First-principles data

Ti5Ga3 intermetallic (I4/mcm), (101) face, d_slab = 8.9 Å / MACE-MPA-0 (machine-learned potential) / surface energy: 1.70 J/m²
Nb2W intermetallic (I4/mmm), (001) face, d_slab = 19.4 Å / LDA (remark: doubtful: it includes the strain energy of another functional's geometry) / surface energy: 2.93 J/m²
calcium copper oxychloride(100) surface (I4/mmm), d_slab = 9.6 Å / HSE (remark: doubtful: it includes the strain energy of another functional's geometry) / surface energy: 0.84 J/m²
Al1 Sb1 Te3(010) surface (P2_1/m), d_slab = 4.0 Å / HSE12s (remark: doubtful: it includes the strain energy of another functional's geometry) / surface energy: 0.09 J/m²